At the r2SCAN level, WMoNi2 (space group P4/mmm) (using the WMoRu2 cell parameters) shows a Debye temperature ΘD from the average sound velocity of 338.8 K.

At the r2SCAN level, YZn4Ga2 (space group Cmmm) (at a pressure of 5 GPa) shows a Debye temperature ΘD from the average sound velocity of 355.1 K.

According to PET-MAD-S 1.6 (machine-learned potential), Sr2PdGa3 (space group P63/mmc) has a Debye temperature ΘD from the average sound velocity of 272.8 K.

At the r2SCAN level, CaPbSeS (space group P4mm) shows a Debye temperature ΘD from the average sound velocity of 267.1 K.